Formula & Space group & Case & Functional & Remark & Substitution energy [eV] \\
\hline
MgSnZn2O4 & Cm & Ga substituting for Zn (site 2 of 2), 1 in 8 & r2SCAN meta-GGA & doubtful: it includes the strain energy of another functional's geometry & -0.17 \\